Simulation summary

Q: What does HSE06@PBE give for the tantalum oxide Ta2O5 (space group Cmmm, orthorhombic)?
A: The theoretical band gap is 3.97 eV.
Experiment gives Ta2O5 (phase not stated) a band gap of 4.1 eV (approximate value).